cubic C (Fd$\bar{3}$m, cubic), substitutional N (NC), charge -1, no free-carrier scattering, 1e20 defects/cm³
functional: HSE06 (partly with r2SCAN force constants) + T-matrix and Boltzmann transport
remark: the same calculation in r2SCAN missed its lab check on dopants that give free carriers; from a small supercell, whose images affect the defect strongly
lattice thermal conductivity κ$_{L}$ at 200 K: 2070 W/mK
lattice thermal conductivity κ$_{L}$ at 400 K: 778 W/mK
lattice thermal conductivity κ$_{L}$ at 600 K: 600 W/mK

α-Al$_{2}$O$_{3}$ (R$\bar{3}$c, rhombohedral), Cu substitutional on Al (CuAl), neutral, 2 unpaired electrons, 1e20 defects/cm³, averaged over directions
functional: PBEsol (partly with r2SCAN force constants) + T-matrix and Boltzmann transport
remark: the same calculation in r2SCAN missed its lab check; leaves out scattering by the defect's spin or reorientation
lattice thermal conductivity κ$_{L}$ at 200 K: 56.1 W/mK
lattice thermal conductivity κ$_{L}$ at 400 K: 22.8 W/mK
lattice thermal conductivity κ$_{L}$ at 600 K: 14.9 W/mK

diamond-cubic Ge (Fd-3m), W on Ge's site, neutral, 2 unpaired electrons, 1e20 defects/cm³
functional: PBEsol (partly with r2SCAN force constants) + T-matrix and Boltzmann transport
remark: the same calculation in r2SCAN missed its lab check; leaves out scattering by the defect's spin or reorientation; from a small supercell, whose images affect the defect strongly; the host's gap nearly or wholly closes in this functional
lattice thermal conductivity κ$_{L}$ at 200 K: 40.1 W/mK
lattice thermal conductivity κ$_{L}$ at 400 K: 22.6 W/mK
lattice thermal conductivity κ$_{L}$ at 600 K: 15.6 W/mK

diamond cubic Si, vanadium interstitial defect, charge +2, 3 unpaired electrons, no free-carrier scattering, 1e20 defects/cm³
functional: HSE06 (partly with r2SCAN force constants) + T-matrix and Boltzmann transport
remark: the same calculation in r2SCAN missed its lab check on dopants that give free carriers; leaves out scattering by the defect's spin or reorientation
lattice thermal conductivity κ$_{L}$ at 200 K: 154 W/mK
lattice thermal conductivity κ$_{L}$ at 400 K: 77.8 W/mK
lattice thermal conductivity κ$_{L}$ at 600 K: 53.5 W/mK